DFT results

MgHgZnTe3 in Cm, (010) surface, 4.5 Å film | r²SCAN+D4 | electron affinity 3.27 eV
rhombohedral Sr$_{2}$CaAsPO$_{8}$ in #160 | HSE | calculated band gap 6.44 eV
hexagonal Sc$_{2}$InSe (11$\bar{2}$0) surface in #194, 9.1-Å-thick slab | r²SCAN | surface energy 0.99 J/m²
triclinic NaCaNi$_{4}$In$_{4}$ in #2 | HSE | density of states within about 0.4 eV of the Fermi level 0.397 states/eV per atom | shear modulus (Hill average) 25.25 GPa | Young's modulus (Hill average) 66.70 GPa | highest zone-centre vibration of the computed cell 240.9 cm⁻¹ | Poisson's ratio (Hill average) 0.321 | longitudinal speed of sound in a polycrystal 3.903 km/s